Calculated properties

Calculations on Pb2Be2P3Sb (C2) with LAK yield a calculated band gap E_g of 0.0 eV.